Simulation summary

rev-vdW-DF2 run on CdGe2ZnS4 in P4mm, pressure: 3 GPa finished: calculated energy band gap = 0.00 eV